Computed values

compound, space group, system, theory, remark, result
single Sc-for-Si substitution 0.6 Å beneath the terminating Ni layer of δ-Ni2Si(100), -, cell edges b₀ < a₀ < c₀, RPBE on rescaled rev-vdW-DF2 geometries, the same calculation in rev-vdW-DF2 missed its lab check on pure metals, ΔE_seg (this site minus the equivalent site at 3.5 Å depth) -0.17 eV
Ta, Im-3m, Ta-site V at the energy barrier top for 1/2[1-11] shear on (110), RPBE on r2SCAN geometries, not checked against measurements; this method finds another magnetic state, "segregation energy at the site closest to the fault plane (negative = bound) -0.039 eV; segregation energy to the near-fault site favored by r2SCAN, though not by this method, with negative values indicating binding -0.008 eV"
SiC, P63mc, "interstitial sodium at a double Shockley-type stacking fault on (0001), (6,2) in Zhdanov notation,, 4H polytype, Zhdanov stacking sequence running towards the silicon face, in the +1 charge state", HSE06 on r2SCAN geometries (VASP), not checked against measurements; the roomier sites of the hexagonal layers at the fault's edges weren't tried; uncertain by about 0.01 eV from the potential step across the fault, "ΔE_seg, lowest-energy site close to the fault middle, measured from the energetically favoured side of the polar fault, negative when bound 1.398 eV"
"ε-TaN(10-11), N-terminated, with one N at 2.4 Å depth replaced by Ta", -, structural relaxation displaces tantalum from the site, RPBE on rescaled rev-vdW-DF2 geometries, "the same calculation in rev-vdW-DF2 missed its lab check on pure metals; metastable, as a structure with a displaced host atom lies over 1 eV lower; reference state: metastable, as a structure with a displaced host atom lies over 1 eV lower", ΔE_seg (this site minus the equivalent site at 4.8 Å depth) -2.25 eV
ZrN, Fm-3m, Mo on Zr's site at the coherent twin boundary through the cations on (111), r²SCAN, not checked against measurements; the reference site may not be converged, "segregation energy at the site closest to the fault plane (negative = bound) 0.359 eV; E_seg at the most stable site near the fault, negative for binding 0.027 eV; change in fault energy per 1% of sites, estimated for a dilute random solid solution 4.5 mJ/m²"
Pt, Fm-3m, P_Pt at the (111) CTB, PBEsol on r2SCAN geometries, not checked against measurements; a lower structure may be missing, segregation energy at the site closest to the fault plane (negative = bound) -0.115 eV
HfN, Fm-3m, B on N's site at the coherent twin boundary through the cations on (111), PBEsol on r2SCAN geometries, not checked against measurements; the reference site may not be converged, "segregation energy at the site closest to the fault plane (negative = bound) 0.079 eV; E_seg at the most stable site near the fault, negative for binding -0.055 eV"
Re, P63/mmc, fluorine interstitial at the I2 intrinsic stacking fault on the (0001) plane, PBEsol on r2SCAN geometries, not checked against measurements, "segregation energy for the most stable site in the planar fault, with negative values meaning binding -0.803 eV"